DFT results

An Ag-for-Sn substitution in inverse spinel dizinc stannate (space group No. 91) was studied in r2SCAN with HSE06 band edges (remark: less sure for a partly filled d or f shell; the host's gap may be too narrow), where its (+1/0) CTL above the VBM equals 1.27 eV, its (+1/0) CTL below the CBM equals 2.00 eV, its (0/−1) CTL above the VBM equals 1.90 eV, its (0/−1) CTL below the CBM equals 1.37 eV, its (−1/−2) CTL above the VBM equals 2.95 eV and its (−1/−2) CTL below the CBM equals 0.32 eV.
Within a mean-field microkinetic model on RPBE//rev-vdW-DF2 (worse than guessing on published processes), thermal ALD of NiSi on Ni/Si-terminated NiSi(111) from Ni(Me-amd)2, then Si2Cl6, then H2 (doses: 10 Pa for 2 s then 100 Pa for 10 s then 100 Pa for 10 s, with 5 s purges, Me-amd: N,N'-dimethylacetamidinate) (remark: this model missed its lab check; growth from the precursor alone may be false; the precursor already loosens a ligand as it lands; the model has no sink for the precursor's carbon, so any that stays limits growth; no growth of NiSi, with solid C favoured; that may be false, as this functional puts deposition too far uphill; not yet steady) is found to have a net Ni atom uptake per ALD cycle at 200 °C of 0.031 atoms/nm² and a net Si atom uptake per ALD cycle at 200 °C of 0.00 atoms/nm².